Task: estimate the r2SCAN+rVV10 result for the etch step (*O)Si(CH3)3 + HF(g) + NH3(g) → *OH + NH3(g) + SiF(CH3)3(g) (HF breaking the last Si-O back bond, with NH3 as the proton's relay) on α-cristobalite SiO2(101) slab terminated by 4.9 single Si–OH groups per nm² of surface (supercell cross-section 1.63 nm²) (remark: other bonds change too).
Answer: d(O–H) of the new bond in the product 0.96 Å

Task: estimate the r2SCAN+rVV10 result for the reaction O-AlMe(OiPr)* → O-AlMe(OH)* + MeCH=CH2 (alkene elimination; following O-H* + AlMe2(OiPr) → O-AlMe(OiPr)* + CH4; the grafted Al is bonded to one O and one OH of the surface) on hydroxylated α-Al2O3(0001), with 15.3 bridging OH per nm² (1.37 nm² cell).
Answer: R_O–H (product, shorter of two bonds formed) 0.96 Å and newly formed O-H bond length in the product (longer of two) 0.98 Å